Simulation summary

α-Ti, substitutional Fe impurity by PBEsol (remark: this method missed its lab check) -> change in defect formation energy at -1.5% volumetric strain under hydrostatic deformation -79 meV, change in defect formation energy at +1.5% volumetric strain under hydrostatic deformation 75 meV, formation energy shift under -2% in-plane biaxial strain on (001) -77 meV, formation energy shift under +2% in-plane biaxial strain on (001) 7 meV, E_form(ε = -1%) − E_form(ε = 0), uniaxial σ ∥ [100], lowest-energy orientation -28 meV, E_form(ε = +1%) − E_form(ε = 0), uniaxial σ ∥ [100], lowest-energy orientation -38 meV
free pair of neutral technetium and palladium atoms, zero of energy at infinitely separated atoms, lowest electronic state obtained by scalar-relativistic ωB97M-V (remark: not checked against measurements) -> interaction potential at an internuclear distance of 1.3 Å 45.14 eV, interaction potential at an internuclear distance of 1.4 Å 27.82 eV, interaction potential at an internuclear distance of 1.5 Å 17.31 eV, interaction potential at an internuclear distance of 1.6 Å 10.80 eV, interaction potential at an internuclear distance of 1.8 Å 3.375 eV, interaction potential at an internuclear distance of 2 Å -0.118 eV
Ga2O3 with an amorphous structure, Ga atom (bonded to 4 O; 3.21 Å from the defect) at an O vacancy holding one H (charge +1; as H on metal; the missing O was bonded to 3 Ga; nearest metals Ga at 1.8 Å, Ga at 2.0 Å, Ga at 2.3 Å, Ga at 3.1 Å and Ga at 3.2 Å) by HSE06 on r2SCAN geometries (remark: such values missed their lab check; a learned potential made the glass) -> ⁷¹Ga C_Q 18.6 MHz
amorphous In-Ga-Zn oxide (In:Ga:Zn = 1:1:4), O atom (bonded to 1 Ga and 3 Zn; 3.97 Å from the defect) at an O vacancy holding one H (charge +1; as H on metal; the missing O was bonded to 4 Zn; nearest metals Zn at 1.9 Å, Zn at 2.1 Å, Zn at 2.4 Å, Zn at 2.8 Å and Zn at 2.9 Å) by r²SCAN (remark: such values missed their lab check; a learned potential made the glass) -> C_Q(¹⁷O) -1.32 MHz, EFG tensor asymmetry 0.68
reaction AsI3(g) + e⁻ → AsI2⁺(g) + I(g) + 2e⁻ by CCSD(T)//ωB97X-D3(BJ) (remark: not checked against measurements) -> thermodynamic threshold (T = 0 K) 9.79 eV
free-standing (100) slab of monoclinic (P21/c) ZrO2 with 7 cation layers, nothing adsorbed on either face by HSE06 on r2SCAN+rVV10 geometries (remark: not checked against measurements) -> surface formation energy (mean of both faces) 1.85 J/m2, relative energy ΔE referenced to monoclinic P21/c bulk 456.8 meV per cation, abs(E_vac(top face) − E_vac(bottom face)) 0.31 eV
gas-phase dissociative ionization e⁻ + InH(NEt2) → InH + NEt2⁺ (rearranged) + 2 e⁻ by CCSD(T)//ωB97X-D3(BJ) (remark: not checked against measurements) -> thermodynamic threshold (T = 0 K) 6.22 eV
MgO in Fm-3m, N on O's site, in its lowest form at each charge by DD-r2SCAN (remark: not checked against measurements) -> relaxation volume for q = +1, EF at the VBM 4.5 Å3, V_rel (q = +1, EF = CBM) 14.9 Å3
amorphous ternary oxide containing indium and zinc in a mole ratio of 1 to 2, In atom (bonded to 4 O; to 5 O without the defect; 2.15 Å from the defect) at an O vacancy (charge +2; the missing O was bonded to 4 In; nearest metals In at 2.1 Å, In at 2.2 Å, In at 2.4 Å, In at 2.8 Å and Zn at 3.0 Å) by LAK on r2SCAN geometries (remark: such values missed their lab check, which had only other elements; a learned potential made the glass; includes a lasting rearrangement of the glass) -> ¹¹⁵In nuclear quadrupole coupling constant (C_Q) 218 MHz
free-standing (011) slab of polar orthorhombic (Pca21) HfO2 with 8 cation layers, polar c axis, 1 O replaced by N on the positive surface and as many H⁺ adsorbed on the negative surface per 37 Å² cell by HSE06 on r2SCAN+rVV10 geometries (remark: this method missed its lab check; sensitive to the arrangement of H; the k-mesh can miss a band edge) -> IE from the bulk valence band edge (P⁺ face) 7.17 eV, depth of the bulk valence band maximum below the vacuum level of the negative polar face 6.82 eV
amorphous ternary oxide containing gallium and zinc in a mole ratio of 1 to 1, Ga atom (bonded to 4 O; 3.64 Å from the defect) at interstitial H (charge -1; as H on metal; nearest metals Zn at 1.7 Å, Zn at 1.8 Å, Ga at 2.5 Å, Zn at 3.1 Å and Ga at 3.3 Å) by r²SCAN (remark: not checked against measurements; a learned potential made the glass; usually not the lowest form at this charge; without the cell's charged background, about 0.2 eV higher per unit of positive charge; with the core hole its sign may differ) -> initial-state contribution to the Ga 1s binding energy shift from the average over Ga atoms in the defect-free film -0.35 eV, change in the atom's initial-state Ga 1s binding energy on introducing the defect -0.03 eV
reaction Al(Me-amd)Cl2* → AlCl2* + Me-amd* on Al-terminated θ-CuAl2(001), Me-amd: N,N'-dimethylacetamidinate by RPBE//rev-vdW-DF2 (remark: this method puts whole depositions too far uphill) -> reaction energy relative to isolated adsorbed species, without coadsorbate interactions -0.45 eV